ordered ScTe$_{0.75}$Se$_{0.25}$ in Cmmm; r²SCAN; ΔH$_f$ -1.40 eV per atom
LiNiSnO4 in Imma; r²SCAN+U; ΔH$_f$ -1.67 eV per atom